First-principles data

Q: What does r2SCAN+rVV10 give for DySbTe3 (R3m, #160)?
A: The formation energy is -0.87 eV/atom.

Task: estimate the B3LYP result for the calcium zinc beryllium selenide CaZn16Be15Se32 (I-4, #82).
Answer: volume 21.1 Å³/atom